DFT results

orthorhombic CsAsS3 (No. 71) | r2SCAN | formation energy from the elements -0.6 eV per atom
orthorhombic Mn5Al intermetallic (No. 65) | r2SCAN (remark: doubtful: it includes the strain energy of another functional's geometry) | formation energy from the elements 0.1 eV per atom
monoclinic Cd3ZnSe3Te (No. 8) | PBEsol | formation energy from the elements -0.5 eV per atom
tetragonal MgTi2Sn intermetallic (No. 123) | LDA (remark: doubtful: it includes the strain energy of another functional's geometry) | formation energy from the elements -0.2 eV per atom
InAlPAs (Cm) | r2SCAN | formation energy from the elements -0.5 eV per atom
orthorhombic CoPt3 intermetallic (No. 47) | PBEsol | formation energy from the elements 0.0 eV per atom
InAl3Ga2Te3Se3 (Cm) | rev-vdW-DF2 | formation energy from the elements -0.5 eV per atom
tetragonal gadolinium copper germanide GdCu2Ge2 (No. 139) | PET-OMat-S (machine-learned potential) | formation energy from the elements -0.5 eV per atom